Simulation summary

Formula & Space group & Case & Method & Remark & Result & measured \\
\hline
MgZn2O3 & I-4m2 & -2.4% biaxial strain in the (001) plane & PBEsol & - & strain perpendicular to the (001) plane 3.612 % & - \\
KLaHfRuO6 & F-43m, cubic & - & PBEsol & - & electronic DOS in a window of about ±0.2 eV centered on the Fermi energy 0.274 states/eV per atom; spin polarization P close to the Fermi level -71.50 % & - \\
InScAl2O6 & I-42m, tetragonal & - & HSE06 & - & calculated bandgap energy 3.2 eV & - \\
Sc6FeSb2 & P-62m, hexagonal & (0001) biaxial strain, ε = -3% & PBEsol & - & strain perpendicular to the (0001) plane 2.983 % & - \\
antiperovskite Ca3NBi & Pm-3m, cubic & - & PBEsol & - & calculated bandgap energy 0.3 eV & - \\
Mn2FeZnC & P4/mmm & +0.8% uniaxial strain along [001] & PBE & - & calculated bandgap energy 0.0 eV & - \\
TaWRh6 & P4/mmm & - & vdW-DF-cx & - & heat of formation -0.4 eV/atom & - \\
MgAg2 & Immm, orthorhombic & under uniaxial strain of -1.5% in the [001] direction & LDA & - & lowest zone-centre optic mode frequency (negative when imaginary) 110.3 cm^-1 & - \\
gamma-silicon nitride & Fd-3m, cubic & - & PET-MAD-S 1.6 (machine-learned potential) & - & total energy with respect to the P63/m structure 161.1 meV/atom & - \\
TiCr3Al2C2 & P3m1 & -1.2% uniaxial strain along [11-20] & PET-OMAD-S (machine-learned potential) & - & V/N 11 Å3/atom & - \\
ordered Rb0.5Li0.5Te & P6_3/mmc, hexagonal & 1.5 GPa & SevenNet-0 (machine-learned potential) & doubtful: it relaxed to a cell whose proportions differ from the given one's by over 8% & V/N 35 Å3/atom & - \\
SnSiO4 & F-43m & - & PBE+U & - & conduction-band effective mass 0.47 m₀ & - \\
L11 NiCu & R-3m & at 3 GPa & PBEsol & - & lowest zone-centre optic mode frequency (negative when imaginary) 141.4 cm^-1 & - \\
ordered In0.75Al0.25N & C2/m, monoclinic & under uniaxial strain of +2% in the [010] direction & PBE & - & lattice constant a 10.71 angstrom; unit-cell parameter b 3.285 angstrom; c-axis length 5.581 angstrom; mass density 7.357 g/cm³; average nearest-neighbor distance ⟨dNN⟩ 2.198 angstrom; smallest first-neighbour distance of indium 2.255 angstrom & - \\
germanium-I & - & - & LAK & - & bulk modulus B0 63 GPa & bulk modulus 77.2 GPa (diamond, 298 K) \\
ZrSi3O8 & C2, monoclinic & - & PBEsol & - & conduction-band effective mass 0.68 m₀ & - \\
sodium hexafluoroantimonate & Fm-3m, cubic & - & PBEsol & without LO-TO splitting & top zone-centre optical mode 628 cm^-1 & - \\
Ce2Sb & I4/mmm, tetragonal & - & LDA & - & calculated bandgap energy 0.0 eV & - \\
RbCd2AsTe & I-4m2, tetragonal & lattice parameters set to RbCd2AsSe values & PBE & - & average nearest-neighbor distance ⟨dNN⟩ 2.803 angstrom; mean distance between the tellurium site and the 2 closest atoms 2.747 angstrom & - \\
MgCd3Zn4O8 & Pm, monoclinic & uniaxial [001] strain of +2.25%, laterally clamped & PBEsol & doubtful: the gap is so narrow that the bands may be inverted & hole conductivity effective mass (directional harmonic mean) 0.251 m₀ & - \\
ordered AlAs0.25Sb0.75 & R3m, rhombohedral & +3% (0001) biaxial strain, out-of-plane dimension fixed & PBEsol & - & strain-induced change in total energy 19.93 meV/atom; average in-plane normal stress (+ tensile, − compressive) 3.616 GPa & - \\
Mg5ZnSe6 & R3, rhombohedral & - & HSE06@PBE & - & calculated bandgap energy 3.2 eV & - \\
Ca4NSbBr2 & I-4m2, tetragonal & 4 GPa & optB86b-vdW & doubtful & hole conductivity effective mass (directional harmonic mean) 0.824 m₀ & - \\
YGaP2 & P3m1, trigonal & - & r2SCAN+rVV10 & - & lowest zone-centre optic mode frequency (negative when imaginary) 43.24 cm^-1 & - \\